First-principles data

Al2Ga3AsSb4 in Cm, -3% (001) biaxial strain by DFT-PBEsol => largest As–ligand distance in the first coordination shell 2.486 Å, strain along the (001) plane normal 2.429 %